Computed values

hexagonal lanthanum sesquioxide, oxygen–lanthanum divacancy, charge -2, spin 1/2, on the O site with 4 La at a mean 2.39 Å, about Cs symmetry, nucleus: La with 7 O at 2.35 to 2.71 Å, 3.95 Å from the atom with the most spin, mean of 2 alike | r2SCAN on HSE06 geometries (remark: the isotropic part lacks core polarization) | isotropic part of the ¹³⁹La hyperfine tensor: 12.1 MHz | lanthanum-139 axial hyperfine parameter b (with A∥ = a + 2b): 0.33 MHz